Computed values

Calculations on NH4MgF3 (P-4m2, #115) with r²SCAN yield a first peak position above the first inflection point of 0.5 eV.
With r²SCAN, we obtain for BOF (Pnma, #62) (element: O, hole: whole) a first peak position above the first inflection point of 0.4 eV.
Calculations on SnB2O3F2 (P31m, #157) (element: B, hole: whole) with r²SCAN yield a first peak position above the first inflection point of 2.9 eV.
With r²SCAN, we obtain for SOF2 (P21/c, #14) a first peak position above the first inflection point of 0.6 eV.
With r²SCAN, we obtain for SrB2O3F2 (P31m, #157) (element: B, hole: whole) a first peak position above the first inflection point of 0.4 eV.
With r²SCAN, we obtain for Cu2N4H12SO4 (I-42d, #122) a first peak position above the first inflection point of 1.6 eV.
Calculations on Li5CuP2O8 (P21/m, #11) (element: O, hole: whole) with r²SCAN yield a first peak position above the first inflection point of 2.1 eV.